We ran DFT (r2SCAN) on CuCrZrS4 (Cm, No. 8) and found that its shear modulus is 30.0 GPa, its modulus of elasticity is 77.9 GPa, its Poisson's ratio (μ) is 0.30, its density is 4.03 g/cm³, its K is 63.9 GPa and its universal anisotropic index is 1.5.